{"compound": "MgZnNi₄O₈", "space_group": "No. 82", "method": "DFT-LDA", "remark": "doubtful", "total magnetic moment per atom [μ_B/atom]": 0.27}
{"compound": "RuPt₃Ni₂", "space_group": "No. 12", "method": "DFT (PBEsol)", "total magnetic moment per atom [μ_B/atom]": 0.30}